PbTiO3 in P4mm, biaxially strained by +2.4% in the (001) plane by LDA -> softest optical mode frequency at q = 0 (negative if unstable) -95.94 cm^-1
WMoN2 in P-3m1 by PBE (remark: doubtful: the cells may differ in a second way, such as a distortion that only some of them made, so their differences needn't come from the stated change) -> mean atomic volume 10 Å³ per atom
Ag5CuSn2 in Pm, uniaxial strain ε = +1% along [100] by PBEsol -> a-axis length 5.097 Å, length of lattice vector b 4.691 Å, c lattice constant 5.869 Å, ρ_calc 9.944 g/cc, mean nearest-neighbour distance 2.854 Å, shortest Sn nearest-neighbour distance 2.837 Å
MoSeTe in R3m, shear strain of +4.5% between the [1-100] and [11-20] directions by B3LYP -> calculated minimum direct energy gap 2.305 eV